First-principles data

Formula, Space group, Case, Theory, Remark, Result, measured
CdHgC4N4Se4, P1, "S substituting for Se, 1 in 8", r2SCAN, -, lattice constant a 4.587 Å; lattice constant b 8.614 Å; lattice constant c 8.632 Å; mean distance from the doped site to its nearest neighbour 1.634 Å; change in volume per atom -1.227 %, -
Ti2VIr, Fm-3m, -, PBEsol, -, lattice constant a 6.133 Å; density 9.756 g/cm³; mean distance to the nearest neighbour 2.656 Å; mean distance from V to its 8 nearest neighbours 2.656 Å, -
Ir3Rh5Co8, P3m1, "Fe substituting for Co (site 8 of 8), 12.5% Fe", PBEsol, -, lattice constant a 2.626 Å; lattice constant c 33.21 Å; mean distance from the doped site to its 12 nearest neighbours 2.587 Å; change in volume per atom 0.411 %, -
TaIrCoAl, "R3m, No. 160", -, PBEsol, -, lattice constant a 4.301 Å; lattice constant c 10.52 Å, -
trigonal lithium niobate, -, "Au_Li, 1-in-8 replacement", r2SCAN, -, lattice constant a 5.209 Å; lattice constant c 13.93 Å; mean distance from the doped site to its 6 nearest neighbours 2.551 Å; change in volume per atom 3.168 %, -
Pd2Cu3Ga8, Cmmm, "Si substituting for Ga (next to 4 Cu, 4 Ga and 2 Pd), 1 in 16", r2SCAN, "doubtful: the k-mesh, or the interpolation on it, may be too coarse", lattice constant a 8.110 Å; lattice constant b 12.90 Å; lattice constant c 3.884 Å; mean distance from the doped site to its 10 nearest neighbours 2.602 Å, -
CdZnSeTe, "Pm, No. 6", -, r2SCAN, -, lattice constant a 7.054 Å; lattice constant b 4.306 Å; lattice constant c 7.533 Å, -
ScRh4Ga3, "Pmmm, No. 47", -, r2SCAN, -, lattice constant a 3.171 Å; lattice constant b 4.232 Å; lattice constant c 8.448 Å, -
Bi2AsS2, "C2/m, No. 12", -, HSE06, -, lattice constant a 10.94 Å; lattice constant b 4.060 Å; lattice constant c 12.84 Å; density 7.043 g/cm³; mean distance to the nearest neighbour 2.545 Å; β of the conventional cell 113.0 °, -
CsCuZnSe2, "Cmme, No. 67", "S_Se, 6.25% S doping", HSE06, -, lattice constant a 6.311 Å; lattice constant b 14.29 Å; lattice constant c 6.273 Å; mean distance from the doped site to its 3 nearest neighbours 2.311 Å; change in volume per atom -0.615 %, -
In6P2As3Sb, "P2/m, No. 10", -, PBEsol, -, lattice constant a 6.874 Å; lattice constant b 3.976 Å; lattice constant c 9.949 Å; density 6.701 g/cm³; mean distance to the nearest neighbour 2.787 Å; β of the conventional cell 90.01 °, -
tetragonal SrZrO3, I4/mcm, -, HSE06, -, lattice constant a 5.770 Å; lattice constant c 8.333 Å; density 5.431 g/cm³; mean distance to the nearest neighbour 2.193 Å; mean distance from Sr to its 8 nearest neighbours 2.751 Å, "a = 5.85, c = 8.295 Å (tetragonal, high-temperature form, above 900 C), density = 5.3 g/cm³ (tetragonal perovskite, 1173 K, theoretical density)"
Sc2Rh3Sn2, R3m, -, r2SCAN, -, lattice constant a 4.493 Å; lattice constant c 21.85 Å, -
V4InC2Sb, "P-6m2, No. 187", "W_V (site 2 of 2), 1-in-16 replacement", r2SCAN, -, lattice constant a 3.119 Å; lattice constant c 12.86 Å; mean distance from the doped site to its 3 nearest neighbours 2.098 Å; change in volume per atom 0.462 %, -
SrMgAg5, -, "(100) film, about 7 Å thick", PBEsol, -, lattice constant a 5.421 Å; lattice constant b 7.183 Å; mean distance to the nearest neighbour 2.798 Å; height between the outermost atoms 6.125 Å, -
MgNbCo2, -, "(110) film, ~11 Å thick", PBEsol, -, lattice constant a 4.222 Å; lattice constant b 5.971 Å; mean distance to the nearest neighbour 2.490 Å; height between the outermost atoms 9.194 Å, -